Co2PtNiSi4 (Amm2) by LDA => DOS near EF (about ±0.2 eV) 0.547 states/eV per atom, highest spin magnetic moment among all atomic sites 0.000 Bohr magnetons
rhombohedral tungsten disulphide, +1% [1-100] uniaxial strain by HSE06+D3 => mean transverse strain ε_trans -0.169 %
TiMn2Te6 (P-3m1) by LDA (remark: doubtful: it includes the strain energy of another functional's geometry) => ΔHf -0.29 eV per atom
Ni3N2 (R-3c) by AM05 => DOS near EF (about ±0.2 eV) 1.107 states/eV per atom
NiIn5 (Pmma) by HSE06 => DOS near EF (about ±0.4 eV) 0.327 states/eV per atom
Pt2AgAuGa4 (Pm) by PBEsol => DOS near EF (about ±0.2 eV) 0.265 states/eV per atom
Ag3SO4F (P-43m), biaxially strained by -1.2% in the (001) plane by HSE06 => theoretical minimum vertical band gap 3.756 eV, hole effective mass mh* harmonically averaged over directions 1.257 m₀, E_strain 0.465 meV/atom, average in-plane normal stress (+ tensile, − compressive) -0.373 GPa
beta-lutetium pyrosilicate, shear strain of +3.38% between the [001] and [010] directions by PBEsol => electron effective mass m* 0.46 m₀
Pt8Ni (I4/mmm) by EAM (force field) => C44 90.05 GPa, VRH Poisson's ratio 0.383, isotropic aggregate VP 4.275 km/s, transverse elastic wave velocity in the polycrystal 1.863 km/s, Debye temperature (elastic) 256.6 K
Y2AuMg (Fm-3m) by PBEsol => mean atomic volume 23.8 A^3/atom
Mo2Co5NiAl4 (I4/mmm) by EAM (force field) (remark: doubtful: it relaxed to a cell whose proportions differ from the given one's by over 8%) => shear modulus (VRH average) 34.02 GPa, modulus of elasticity (Hill average) 92.56 GPa, C11 168.8 GPa, C12 75.14 GPa, C13 106.2 GPa, C33 107.5 GPa
tungsten digermanide (I4/mmm), biaxially strained by +1.2% in the (110) plane by PBEsol+D3(BJ)+SOC => DOS near EF (about ±0.2 eV) 0.307 states/eV per atom, average vF 4.422 10⁵ m/s
BaMgCu2P2 (P-3m1) by LDA => DOS near EF (about ±0.2 eV) 0.107 states/eV per atom
Be2Zn3S5 (R3m), P = 10 GPa by PBEsol => hole effective mass mh* harmonically averaged over directions 0.496 m₀
Nb2WCo4Ag (Pmmm), -1.5% uniaxial strain along [100] by PET-OMat-S (machine-learned potential) => E_strain 1.128 meV/atom, uniaxial stress (tension positive) -1.714 GPa
MgCoPt2B (P4/mmm) by LDA => theoretical Eg 0.00 eV
Zr2PbC (P63/mmc) by LDA => theoretical Eg 0.00 eV
Fe2Co5Ni5 (C2/m) by PBEsol+DMFT => highest long-lived on-site d-electron moment in the paramagnetic (PM) phase 2.177 Bohr magnetons, max. instantaneous d moment 2.550 Bohr magnetons
SiGe (P-6m2) by evGW0@r2SCAN => theoretical Eg 1.02 eV [lab value: Si0.5Ge0.5 (alloy, amorphous): optical gap = 1.45 eV (film, hydrogenated a-Si,Ge:H, about 50 at.% Ge, glow discharge, Tauc plot)]
CoPtCu5 (R3m) by MACE-MPA-0 (machine-learned potential) => mean atomic volume 12.6 A^3/atom
TaCrIrNi (Pmmm) by OFR2 => DOS near EF (about ±0.2 eV) 0.757 states/eV per atom, average vF 4.052 10⁵ m/s, electron spin polarization in an energy window around EF -11.55 %, highest spin magnetic moment among all atomic sites 1.389 Bohr magnetons
Sc4AsSe4 (C2/m), on the lattice of Sc4AsTe4 by HSEsol => theoretical Eg 0.00 eV
CuAl8 (I4/mmm) by HSE12s => minimum optical phonon frequency ω_min at the Γ point (imaginary modes negative) 82.55 cm-1
MgZn3STe3 (R3m) by mBJ => electron effective mass m* 0.28 m₀